formula	symmetry	functional	electrons per atom (filled shells, La 5d)	band centre from the Fermi level (filled shells, La 5d) [eV]	electrons per atom (filled shells, La 4f)	band centre from the Fermi level (filled shells, La 4f) [eV]	electrons per atom (filled shells, Pd 4d)	band centre from the Fermi level (filled shells, Pd 4d) [eV]
GaLa₄Pd₁₂	Im3̄m	r2SCAN	2.0	-3.32	0.2	-2.89	9.3	-3.28